Crystal & Case & Functional & Remark & s contribution to the local spin moment in the PAW sphere [electrons] & Atomic p spin population (PAW sphere) [electrons] & l = 2 spin population in the atom's PAW augmentation sphere [electrons] \\
\hline
amorphous InGaZnO4 quenched at 270 K/ps & Zn atom (neighbours O at 1.94, 1.95, 2.05, 2.18 and 2.36 Å; nearest metal Zn at 2.74 Å; 4.52 Å from the defect) at interstitial H (charge 0; as H on metal; nearest metals Zn at 1.7 Å, Zn at 1.7 Å, Zn at 2.6 Å, Zn at 2.7 Å and Zn at 3.0 Å) & LAK on r2SCAN geometries & a learned potential made the glass; this form is never the stable one in HSE06 & -0.003 & 0.004 & 0.017 \\